Computed values

[DSH] SrCa₂Te₃ in P3̄m1: calculated band gap = 2.70 eV
[HSE] ScIrZn₂ in I4/mmm: calculated band gap = 0.00 eV
[HSE] BaMgW₂O₈ in I4̄m2: calculated band gap = 5.52 eV
[PBE0] AgHg₂GaSe₄ in I4̄2m: calculated band gap = 1.17 eV